First-principles data

Crystal & Symmetry & Case & Theory & Remark & Substitution energy [eV] \\
\hline
Rb$_2$Cu$_2$TiTe$_4$ & C222, No. 21 & zinc-on-copper substitution (Zn$_\text{Cu}$) (site 2 of 2), 1 in 8 & HSE & doubtful: it includes the strain energy of another functional's geometry & 0.40 \\
IrRhNi$_2$ & I$\bar{4}$m2, No. 119 & palladium-on-rhodium substitution (Pd$_\text{Rh}$), 1 in 9 & r²SCAN & - & 0.53 \\